Calculated properties

- LiAuC2 in P-6m2: HSEsol calculated E$_{gap}$ 2.00 eV
- BaHfSe3 in P-1: optPBE-vdW calculated E$_{gap}$ 0.21 eV
- SrIn2Se4 in I422, on the lattice of CaIn2Se4: evGW0@r2SCAN calculated E$_{gap}$ 3.07 eV
- TeSe2 in R-3m, +2% biaxial strain in the (0001) plane: r2SCAN+D3(BJ) (remark: doubtful: the gap is so narrow that the bands may be crossed or inverted) calculated E$_{gap}$ 0.02 eV
- Mg$_2$Os$_2$P in P4/mbm: TM calculated E$_{gap}$ 0.00 eV
- KMg$_4$As$_3$ in R$\bar{3}$m: PBEsol+D3 calculated E$_{gap}$ 0.79 eV
- MgGa2Te3Se in P1: hybrid DFT (HSE06) calculated E$_{gap}$ 2.37 eV
- Sn$_3$PbCl$_4$I$_4$ in P1: hybrid DFT (HSE06) calculated E$_{gap}$ 2.95 eV